First-principles data

Ba$_2$Mg$_3$Ag in No. 166, Zr$_{\mathrm{Ba}}$, site fraction 1/8; HSE06; N(E) within ~0.4 eV of E$_F$ 0.727 states/eV per atom
Ge$_5$Si$_2$C in No. 35, V$_{\mathrm{Si}}$[0], supercell of 32 atoms; GFN1-xTB (tight binding); N(E) within ~0.4 eV of E$_F$ 0.420 states/eV per atom
TaSe$_2$ (tantalum diselenide) in No. 12; HSE12; N(E) within ~0.4 eV of E$_F$ 0.287 states/eV per atom
Ca$_2$PtAl$_3$ in No. 166, C$_{\mathrm{i}}$[0], supercell of 24 atoms; MS-B86bl; N(E) within ~0.4 eV of E$_F$ 0.426 states/eV per atom